{"compound": "monoclinic Hg4SnS2Te3", "space_group": "Cm, monoclinic", "method": "r²SCAN", "heat of formation [eV atom⁻¹]": -0.14}
{"compound": "tetragonal Al2ZnV", "space_group": "I-4m2, tetragonal", "method": "HSE", "heat of formation [eV atom⁻¹]": -0.20}
{"compound": "tetragonal AlGa2Tl2As5", "space_group": "I-4m2, tetragonal", "method": "r²SCAN+SOC", "heat of formation [eV atom⁻¹]": -0.26}
{"compound": "tetragonal RuSc4Mg3", "space_group": "P4/mmm, tetragonal", "method": "GGA-PBEsol", "heat of formation [eV atom⁻¹]": -0.20}
{"compound": "tetragonal AlCo2Ta", "space_group": "P4/mmm, tetragonal", "method": "GGA-PBEsol", "heat of formation [eV atom⁻¹]": -0.41}
{"compound": "rhombohedral BiCa2Br", "space_group": "R-3m, rhombohedral", "method": "MS0", "heat of formation [eV atom⁻¹]": -1.34}
{"compound": "Zn2SnSiBiAs3", "space_group": "P1", "method": "SevenNet-l3i5 (machine-learned potential)", "heat of formation [eV atom⁻¹]": -0.08}
{"compound": "SnGeHfO6", "space_group": "P312", "method": "MACE-MPA-0+D3(BJ) (machine-learned potential)", "heat of formation [eV atom⁻¹]": -2.40}
{"compound": "trigonal Al4InBSb6", "space_group": "P3m1, trigonal", "method": "SevenNet-0 (machine-learned potential)", "heat of formation [eV atom⁻¹]": 0.02}
{"compound": "tetragonal GaAg3Sr", "space_group": "I4mm, tetragonal", "method": "GGA-PBEsol", "heat of formation [eV atom⁻¹]": -0.22}
{"compound": "cubic Ba4C3F", "space_group": "Pm-3m, cubic", "method": "r²SCAN-L", "heat of formation [eV atom⁻¹]": 0.06}
{"compound": "monoclinic SnCu10Ge", "space_group": "C2/m, monoclinic", "method": "GGA-PBEsol", "heat of formation [eV atom⁻¹]": 0.00}
{"compound": "SrIn2O4", "space_group": "Fd-3m", "method": "GGA-PBEsol", "heat of formation [eV atom⁻¹]": -2.00}
{"compound": "orthorhombic VTi2Si2Ge", "space_group": "Cmmm, orthorhombic", "method": "r²SCAN", "heat of formation [eV atom⁻¹]": -0.42}
{"compound": "trigonal Zn2NaRbAs2", "space_group": "P-3m1, trigonal", "method": "HSE", "heat of formation [eV atom⁻¹]": -0.52}
{"compound": "cubic indium digermanate", "method": "rev-vdW-DF2", "remark": "doubtful: it includes the strain energy of another functional's geometry", "heat of formation [eV atom⁻¹]": -1.77}
{"compound": "NiAs-type titanium(II) sulfide", "method": "RPA@r²SCAN", "heat of formation [eV atom⁻¹]": -1.62, "expt.": "formation enthalpy = -65 kcal/mol (298 K)"}
{"compound": "monoclinic BiAgKCl6", "space_group": "C2, monoclinic", "method": "LDA", "heat of formation [eV atom⁻¹]": -1.14}
{"compound": "trigonal Ba3S2Te", "space_group": "P-3m1, trigonal", "method": "AM05", "heat of formation [eV atom⁻¹]": -1.94}
{"compound": "orthorhombic Bi2CdBa2", "space_group": "Cmc21, orthorhombic", "method": "MACE-MPA-0 (machine-learned potential)", "heat of formation [eV atom⁻¹]": -0.75}
{"compound": "tetragonal Al4FeTi3", "space_group": "P4/mmm, tetragonal", "method": "MS-B86bl", "heat of formation [eV atom⁻¹]": -0.39}
{"compound": "cubic CuWTi2", "space_group": "Fm-3m, cubic", "method": "PET-OMat-S (machine-learned potential)", "heat of formation [eV atom⁻¹]": -0.02}
{"compound": "tetragonal Mo2LaSi2C", "space_group": "P4/mmm, tetragonal", "method": "PET-OMAD-S (machine-learned potential)", "heat of formation [eV atom⁻¹]": -0.50}
{"compound": "monoclinic Pt2TaS5Te", "space_group": "Cm, monoclinic", "method": "rVV10", "heat of formation [eV atom⁻¹]": -0.52}
{"compound": "monoclinic CdZn2HgSSe3", "space_group": "Cm, monoclinic", "method": "SevenNet-0 (machine-learned potential)", "heat of formation [eV atom⁻¹]": -0.56}
{"compound": "trigonal Zn2Mg2SSe3", "space_group": "P3m1, trigonal", "method": "rVV10", "heat of formation [eV atom⁻¹]": -1.00}
{"compound": "cubic Rh2Zr", "space_group": "Fd-3m, cubic", "method": "MACE-MPA-0 (machine-learned potential)", "heat of formation [eV atom⁻¹]": -0.62}
{"compound": "TaNi2In", "space_group": "Fm-3m", "method": "HSE", "heat of formation [eV atom⁻¹]": -0.23}
{"compound": "tetragonal Ga6ZnAg", "space_group": "P4/mmm, tetragonal", "method": "vdW-DF3-opt1", "remark": "doubtful: it includes the strain energy of another functional's geometry", "heat of formation [eV atom⁻¹]": 0.05}
{"compound": "tetragonal Ta3ZrGe2", "space_group": "I4mm, tetragonal", "method": "PET-MAD-S 1.6 (machine-learned potential)", "heat of formation [eV atom⁻¹]": -0.49}
{"compound": "tetragonal SnCr2", "space_group": "I4/mmm, tetragonal", "method": "LDA", "heat of formation [eV atom⁻¹]": 0.32}
{"compound": "hexagonal AlAgZr", "space_group": "P-6m2, hexagonal", "method": "LDA", "heat of formation [eV atom⁻¹]": -0.35}